compound	case	theory	remark	result
wurtzite ZnS with Mg on 16.7% of the cation sites	stress-free, one quasi-random Zn40Mg8S48 cell, single domain	PBEsol	not checked against measurements	piezoelectric constant d33 3.3 pm/V; piezoelectric constant d31 -1.9 pm/V; piezoelectric constant d15 -5.0 pm/V; piezoelectric constant d33,f of a clamped film (along c) 2.00 pm/V
polar orthorhombic (Pca21) HfO2 with Sc on 3.12% of the cation sites and P on 3.12% of the cation sites	stress-free, one quasi-random Hf30ScPO64 cell, single domain, axis 1 the long one and 3 along the polarization as counted from fluorite	r²SCAN+rVV10	not checked against measurements	piezoelectric constant d33 -1.5 pm/V; piezoelectric constant d31 -3.5 pm/V; piezoelectric constant d32 -2.1 pm/V; piezoelectric constant d15 -2.7 pm/V; piezoelectric constant d24 6.7 pm/V; piezoelectric constant d33,f of a clamped film (along c) -3.30 pm/V